Computed values

ZnF$_2$(110) carrying one additional ZnF$_2$ formula unit, reaction Zn* + 2 F* + Al(CH3)3(g) → ZnF(CH3)(g) + AlF(CH3)2(g) at the added Zn atom (originally bonded to 5 F), A = 1.65 nm² per surface cell
functional: rev-vdW-DF2//r2SCAN+rVV10
remark: r2SCAN+rVV10 missed its lab check on which materials etch
overall reaction energy per atom removed: 0.23 eV